Calculated properties

PET-OMAD-S (machine-learned potential) run on Zn2ZrN2 (P-3m1, No. 164) finished: enthalpy of formation = -0.7 eV per atom
DFT-PBEsol run on Na2PbSnCl6 (R3, No. 146), -2% uniaxial deformation along [0001] finished: ε(0) = 19
DFT-HSE06 run on La6BiS12 (R-3, No. 148) (remark: doubtful) finished: near-Fermi-level density of states (DOS, window half-width ≈ 0.4 eV) = 0.122 states/eV per atom
DFT-HSE06 run on Na2CdSiSeTe3 (Cm, No. 8) (remark: doubtful) finished: directionally averaged hole effective mass (harmonic mean) = 0.703 m0
HISS run on Ge6SiC (R3m, No. 160), +1% uniaxial deformation along [0001] finished: mean atomic volume = 19 Å^3/atom
DFT-HSE06 run on Ga4AlSb4As (Imm2, No. 44) finished: computed lowest direct bandgap = 0.923 eV, directionally averaged hole effective mass (harmonic mean) = 0.113 m0
DFT-r2SCAN run on TiSi3O8 (C2/m, No. 12) finished: mean atomic volume = 8 Å^3/atom
WC run on AlB2PAs2 (Imm2) finished: computed lowest direct bandgap = 1.202 eV